First-principles data

compound, symmetry, case, method, remark, result, lab value
Co₃Ni₄H₃, R-3m, -, r2SCAN, -, largest atomic moment 1.65 μB; magnetisation 0.62 T; size of the spin polarisation at Fermi level 61 %; lead of parallel spins over the best other order -5 meV per magnetic atom, -
Ta2NiO4Se2, C2/c, -, r²SCAN+rVV10, the magnetic order is undecided, largest atomic moment 1.30 μB; magnetisation 0.00 T, -
La₂CuTiO₆, C2/c, transition: Néel, HSE06 fit to orders, -, mean-field Néel temperature by the fit to orders in HSE06 494 K; Curie-Weiss temperature by the fit to orders in HSE06 -600 K; magnon bandwidth by the fit to orders in HSE06 256 meV; magnon speed by the fit to orders in HSE06 101.0 km/s, -
SrMn(CO₃)₂, P2₁, -, r²SCAN+U, -, formation energy -2.19 eV per atom, -
vanadium oxyhydroxide (VO(OH)), Pmn2₁, -, r2SCAN, not an altermagnet, spin polarisation of a current along its best direction 0.00 %; largest altermagnetic splitting 0.00 eV; mean altermagnetic splitting 0.000 eV, -
LaZn2, Imma, -, r2SCAN, -, shear modulus 19 GPa; Young's modulus 51 GPa, -
K₃AsTeS₃, Pnma, -, HSE06, -, net magnetic moment 0.00 μB per atom, -
3R β-indium(III) selenide, -, -, r²SCAN+rVV10, -, formation energy -0.66 eV per atom, In2Se3 (phase not stated): formation enthalpy = -326.4 kJ/mol (298.15 K)
CsRb₂AuPb₂Sn₂, Pmmn, (210)-oriented surface, r²SCAN+rVV10, may be polar, surface energy 0.35 J/m², -
Gd₂Ni₂O₅, P4/mmm, -, r²SCAN+U, -, net magnetic moment 0.00 μB per atom, -
MnSbO₄, I4₁md, -, r2SCAN, -, net magnetic moment 0.67 μB per atom, -
ordered Mn₃Ge₀.₅Si₀.₅, P4/mmm, (113)-oriented surface, r2SCAN, -, work function 4.36 eV, -
TiMo₂In, P4/nmm, -, r2SCAN, -, density 8.64 g/cm³; energy above competing phases 117 meV/atom; cohesive energy 4.65 eV/atom; states at Fermi level 0.76 per eV per atom, -
GaMo3O6, R-3, -, r2SCAN, -, formation energy -1.89 eV per atom, -
FeIn₂VO₆, Pca2₁, -, r²SCAN+U, -, net magnetic moment 0.20 μB per atom, -
ZrMn₄Si₂, P4₂/mnm, (001)-oriented surface, r2SCAN, -, work function 4.11 eV, -
LaMo₂O₆, P2₁, -, r²SCAN+U, -, net magnetic moment 0.00 μB per atom, -
aluminum phosphate (AlPO₄), P4₂/m, (123)-oriented surface, r2SCAN, -, surface energy 0.45 J/m², -
Mn₃CoH, P4/mmm, -, r2SCAN, -, net magnetic moment 1.09 μB per atom, -
Pd₂HfO₆, C2/m, -, r2SCAN, -, net magnetic moment 0.00 μB per atom, -
Y₂Mn₂O₅, Pnnm, -, HSE06, -, theoretical band gap 2.76 eV, -
Fe₂ZnGa₃Ge₂, P2₁/c, -, r2SCAN, -, formation energy 0.01 eV per atom, -
Fe2Ga, P63/mmc, -, r2SCAN, -, volume 12.6 Å³ per atom, -
SrCuO2, P42/mmc, -, r²SCAN+U, -, largest atomic moment 0.51 μB; magnetisation 0.00 T; lead of parallel spins over the best other order -101 meV per magnetic atom, -
CoPtGa₂O₆, C2/c, -, r²SCAN+U, -, formation energy -1.54 eV per atom, -
Tl₂Ba₂GeSe₅, P-1, -, r2SCAN, -, volume 32.1 Å³ per atom, -
RbTaS3, P63mc, -, HSEsol, -, theoretical least direct gap 0.83 eV; theoretical band gap with spin-orbit coupling 0.83 eV; density 4.65 g/cm³; energy above competing phases 39 meV/atom, -
AlTiMo₃N₆, P6₃22, (11-22)-oriented surface, PBEsol, -, work function 4.52 eV, -
CaScCF, P4/nmm, -, r2SCAN, -, theoretical band gap 0.00 eV, -
Ir₂WO₆, P4₂/mnm, -, B3LYP, -, theoretical band gap 1.08 eV, -
A15 niobium-germanium, -, -, r2SCAN, -, density 8.56 g/cm³; cohesive energy 6.13 eV/atom; states at Fermi level 1.34 per eV per atom, "density = 8.47 g/cm³ (β-W type, X-ray density)"
Bi₂B₆O₉, C2, (111)-oriented surface, r²SCAN+rVV10, may be polar, surface energy 0.91 J/m², -